Formula; Case; Method; Remark; Quadrupole coupling C_Q of ⁷¹Ga [MHz]
a-In–Ga–Zn–O with cation ratio In:Ga:Zn = 1:3:6; Ga atom (bonded to 4 O at 1.82 to 1.87 Å), defect-free, quenched sample 6; r2SCAN with semicore states; "such values missed their lab check; a learned potential made the glass"; 10.9